DFT results

crystal  symmetry  functional  remark  mean Fermi velocity ⟨vF⟩ [10⁵ m/s]
In-Y-Au-Ag compound InYAuAg  No. 216  HSEsol  doubtful  9.113
W-Mo-Ni compound WMoNi2  No. 6  HSEsol  doubtful  4.035
Ni2AuCu  Cmmm  WC  doubtful  2.359
Pt-Zn-Ga compound PtZn2Ga  No. 123  WC  doubtful  9.748